Simulation summary

formula & symmetry & theory & remark & highest zone-center phonon frequency [cm-1] \\
\hline
W$_{6}$RuCo & #200 & PET-OMat-S (machine-learned potential) & without LO-TO splitting & 255 \\